DFT results

At the r2SCAN level, orthorhombic Ca1 La1 Sn4 (space group Cmcm) shows a perceptual lightness L* of 83, a CIELAB red-green coordinate a* of 2, a CIELAB b* of 2 and a chroma (C*ab) of 2.